Sc2O2S (space group P6_3/mmc) was studied in G0W0@HSE06, where its least direct gap by G0W0 from HSE06 equals 4.55 eV and its excess of the least direct gap over the band gap by G0W0 from HSE06 equals 0.41 eV.